At the ωB97M-V//ωB97X-D3(BJ) level, the gas-phase dissociation AlCl(NHMe)⁻ → Al(NHMe) + Cl⁻ (remark: not checked against measurements) shows an energy change on dissociation at 0 K of 1.44 eV.
According to ωB97M-V//ωB97X-D3(BJ), the gas-phase dissociation Sc(NCO)3⁻ → Sc(NCO)2⁻ + NCO (remark: not checked against measurements) has an energy change on dissociation at 0 K of 5.49 eV.
At the ωB97M-V//ωB97X-D3(BJ) level, the gas-phase dissociation BF3(thf)⁺ (in loosely held pieces) → BF3⁺ + THF (thf: tetrahydrofuran) (remark: not checked against measurements) shows an energy change on dissociation at 0 K of 6.16 eV.
According to ωB97M-V//ωB97X-D3(BJ), the gas-phase dissociation CH2FI⁺ → CHFI + H⁺ (remark: not checked against measurements) has an energy change on dissociation at 0 K of 8.01 eV.